Calculated properties

| Formula | Space group | Case | Functional | Remark | Result |
|---|---|---|---|---|---|
| HCrO2 | Cc | neutral O interstitial, 32-atom cell | PBEsol+SOC | - | total spin moment per cell 0.003 Bohr magnetons; largest local spin magnetic moment μ_spin 2.736 Bohr magnetons; largest orbital moment magnitude on any atom 0.030 Bohr magnetons |
| hexagonal Ca3BSbO3 | P63/mmc, No. 194 | Ge_{B} center, 1 in 6 | TASK | - | total spin moment per cell 1 Bohr magnetons; largest local spin magnetic moment μ_spin 0.255 Bohr magnetons |
| orthorhombic Tl2SnTe5 | Fmmm, No. 69 | Sb_{Te} center (4-fold site), 1 in 20 | DFT (PBEsol) | doubtful | total spin moment per cell 0.361 Bohr magnetons; largest local spin magnetic moment μ_spin 0.071 Bohr magnetons |
| orthorhombic Cs2Pd2CoS4 | Fmmm, No. 69 | neutral V_{Co} center, 36-atom cell | r2SCAN+rVV10 | - | total spin moment per cell 5 Bohr magnetons; largest local spin magnetic moment μ_spin 1.700 Bohr magnetons |
| rhombohedral LiLa2FeO6 | R-3, No. 148 | Hf_{La} center, 1 in 8 | DFT (PBEsol) | not the ground state | total spin moment per cell 11 Bohr magnetons; largest local spin magnetic moment μ_spin 2.084 Bohr magnetons |
| monoclinic MgV2P2O10 | C2/m, No. 12 | Cr_{V} center, 1 in 6 | r2SCAN meta-GGA | - | total spin moment per cell 7 Bohr magnetons; largest local spin magnetic moment μ_spin 1.657 Bohr magnetons |
| monoclinic Cd2ZnSSe2 | Pm, No. 6 | neutral V_{Cd} center (site 2 of 4), 48-atom cell | PBEsol+D3(BJ) | doubtful | total spin moment per cell 0.295 Bohr magnetons; largest local spin magnetic moment μ_spin 0.039 Bohr magnetons |
| K2PbCr2O8 | R-3m | neutral O vacancy (site 1 of 2), 26-atom cell | BEEF-vdW | - | total spin moment per cell 2 Bohr magnetons; largest local spin magnetic moment μ_spin 1.844 Bohr magnetons |
| trigonal Cd6S5Se | P31m, No. 157 | neutral V_{Cd} center (site 2 of 3), 36-atom cell | PBEsol+SOC | doubtful: the moment doesn't fit the electron count, so bands are partly filled on this k-mesh | total spin moment per cell 1.025 Bohr magnetons; largest local spin magnetic moment μ_spin 0.267 Bohr magnetons; largest orbital moment magnitude on any atom 0.006 Bohr magnetons |
| triclinic Mn2V2O7 (manganese pyrovanadate) | P-1, No. 2 | neutral v_{V} center, 66-atom cell | r2SCAN meta-GGA | - | total spin moment per cell 55 Bohr magnetons; largest local spin magnetic moment μ_spin 4.190 Bohr magnetons |
| monoclinic GeNO2 | Pm, No. 6 | Ga_{Ge} center (site 2 of 2), 1 in 8 | DFT-LDA | - | total spin moment per cell 1 Bohr magnetons; largest local spin magnetic moment μ_spin 0.345 Bohr magnetons |
| Ca2MnI6 | - | Cu_{Mn} center in a sheet, 1 in 4 | r2SCAN+rVV10 | - | total spin moment per cell 16 Bohr magnetons; largest local spin magnetic moment μ_spin 4.654 Bohr magnetons |
| wurtzite-stannite copper zinc silicon selenide | - | Ni_{Cu} center, 1 in 8 | DFT (PBEsol) | - | total spin moment per cell 0.977 Bohr magnetons; largest local spin magnetic moment μ_spin 0.592 Bohr magnetons |
| triclinic Na2MgH4S2O8 | P-1, No. 2 | P_{O} center (site 4 of 4), 1 in 16 | rev-vdW-DF2 | - | total spin moment per cell 1.001 Bohr magnetons; largest local spin magnetic moment μ_spin 0.332 Bohr magnetons |
| monoclinic ordered Sn0.25Ge0.75O2 | P2/m, No. 10 | neutral V_{Ge} center (site 1 of 2), 48-atom cell | DFT-LDA | doubtful: the moment doesn't fit the electron count, so bands are partly filled on this k-mesh | total spin moment per cell 3.765 Bohr magnetons; largest local spin magnetic moment μ_spin 0.549 Bohr magnetons |
| scheelite-type yttrium orthovanadate | - | Te_{V} center, 1 in 4 | WC | - | total spin moment per cell 1.001 Bohr magnetons; largest local spin magnetic moment μ_spin 0.184 Bohr magnetons |